First-principles data

## 4H-SiC (P63mc), P–Be complex (P_Si–Be_Si), global-minimum configuration found for each charge state
DD-r2SCAN results
remark: not checked against measurements
V_rel (q = 0): -2.7 Å3
slope of the defect formation energy versus biaxial strain in the (001) plane (tensile positive) for charge state 0: 86 meV/%
strain sensitivity of the defect formation energy under [100] uniaxial tensile stress, signed minimum over orientations (q = 0): 21 meV/%
strain sensitivity of the defect formation energy under [100] uniaxial tensile stress, signed maximum over orientations (q = 0): 42 meV/%

## diamond-cubic Ge (Fd-3m), substitutional Nb (Nb_Ge), global-minimum configuration found for each charge state
r²SCAN results
V_rel (q = 0): 9.9 Å3
minimum dE_f/dε over defect orientations for biaxial tensile strain in the (001) plane, charge state 0: -70 meV/%
max. slope of formation energy vs. (001) biaxial tensile strain across orientational variants of the defect, charge 0: -33 meV/%
strain sensitivity of the defect formation energy under [110] uniaxial tensile stress, signed minimum over orientations (q = 0): -34 meV/%
strain sensitivity of the defect formation energy under [110] uniaxial tensile stress, signed maximum over orientations (q = 0): -16 meV/%

## HfO2 (Pca21), Ti on Hf's site next to interstitial H, in its lowest form at each charge
HSE06 results
remark: not checked against measurements
ΔV_rel (q = +1, EF = EV): -3.1 Å3
relaxation volume ΔV_rel of the +1 charge state, Fermi energy at the conduction band edge: -1.7 Å3
linear strain dependence of the formation energy under in-plane biaxial tension on (001), defect charge +1, Fermi level pinned at the valence band edge: 82 meV/%
strain derivative of the defect formation energy under uniaxial tension along [100], charge state +1, Fermi level at the VBM: -2 meV/%

## wurtzite GaN (P63mc), P–Mn complex (P_N–Mn_Ga), global-minimum configuration found for each charge state
DD-r2SCAN results
remark: not checked against measurements
V_rel (q = 0): 14.4 Å3
slope of the defect formation energy versus biaxial strain in the (001) plane (tensile positive) for charge state 0: -403 meV/%
dE_f/dε (uniaxial stress ∥ [100], tensile ε > 0, q = 0): -136 meV/%